Q: What does r²SCAN give for Ni2O(PO4) [I4_1/amd, #141]?
A: The E_form is -1.7 eV atom⁻¹.